DFT results

Na₂YPuO₄ (P2/m); r2SCAN+U; avg. Bader vol. (Na) 8.7 Å^3; avg. Bader vol. (Y) 12.7 Å^3; avg. Bader vol. (Pu) 18.4 Å^3; avg. Bader vol. (O) 16.8 Å^3
CaAgIn (Pnma); DFT-r2SCAN; avg. Bader vol. (Ca) 15.3 Å^3; avg. Bader vol. (Ag) 29.1 Å^3; avg. Bader vol. (In) 29.2 Å^3
BaPd3Bi (Imma); r2SCAN+rVV10; avg. Bader vol. (Ba) 27.5 Å^3; avg. Bader vol. (Pd) 22.5 Å^3; avg. Bader vol. (Bi) 27.6 Å^3
Li2PaCl6 (P42/mnm); DFT-r2SCAN; avg. Bader vol. (Li) 3.8 Å^3; avg. Bader vol. (Pa) 19.7 Å^3; avg. Bader vol. (Cl) 32.7 Å^3